r²SCAN+rVV10 run on Pd2SeS3 (1 0 0) surface (space group P21, monoclinic), 17.3 Å film finished: conduction band minimum below the vacuum level = 4.6 eV
rev-vdW-DF2 run on InBr3 (space group C2/m), sheet, 3 layers finished: conduction band minimum below the vacuum level = 4.9 eV
LDA run on Sc2Bi2Sb2Te9, neutral tellurium monovacancy (site 3 of 9) in a sheet, 30-atom cell (remark: doubtful) finished: conduction band minimum below the vacuum level = 4.8 eV
r2SCAN run on Ca3W2N6 (calcium tungsten nitride), (101)-oriented film, about 8 Å thick (on the ordered crystal's own axes) finished: conduction band minimum below the vacuum level = 3.2 eV
PBEsol run on LuAgTe2 (space group P-3m1), (11-20) surface, 10.6 Å film finished: conduction band minimum below the vacuum level = 4.1 eV
HISS run on MgZn2Te3 (magnesium zinc telluride) (space group C2221, orthorhombic), (1 1 0) surface plane, 5.9 Å film finished: conduction band minimum below the vacuum level = 3.3 eV
r2SCAN run on CsUAuSe3 (cesium uranium gold selenide) (space group Cmcm, orthorhombic), (1 1 0) surface plane, 4.0 Å film finished: conduction band minimum below the vacuum level = 3.2 eV
HSE06 run on BaCaSn (space group Pnma), (001) surface, 9.6 Å film finished: conduction band minimum below the vacuum level = 1.9 eV
PBEsol run on Sr2ZnPBi (space group P21/m), (010) surface, 4.5 Å film finished: conduction band minimum below the vacuum level = 2.9 eV
LDA run on Ge5Si (0 1 0) surface (space group P21/m, monoclinic), 8.0 Å film, hydrogen-capped finished: conduction band minimum below the vacuum level = 3.6 eV
HSE06 run on α-Na2UO4 (1 0 0) surface, 8.5 Å film finished: conduction band minimum below the vacuum level = 3.1 eV
TM run on AlBN2 (0 1 0) surface (space group Pc, monoclinic), 11.3 Å film finished: conduction band minimum below the vacuum level = 2.1 eV
HSEsol run on CuBi3O6 (space group P2/m), (110) surface, 9.5 Å film finished: conduction band minimum below the vacuum level = 4.8 eV
r²SCAN+rVV10 run on 2H-SnS2, 2D form, 2 layers finished: conduction band minimum below the vacuum level = 5.2 eV [lab value: SnS2 (P-3m1): electron affinity 4.16 eV (single crystal, 300 K, slight surface contamination, possible band bending, XPS and IPES)]
LDA run on LiBaGaP2 (lithium barium gallium phosphide) (space group C2/m, monoclinic), (1 0 0) surface plane, 10.8 Å film finished: conduction band minimum below the vacuum level = 3.1 eV
HSE06 run on InAl2NAs2 (11-20) surface (space group P3m1, trigonal), 7.7 Å film finished: conduction band minimum below the vacuum level = 4.1 eV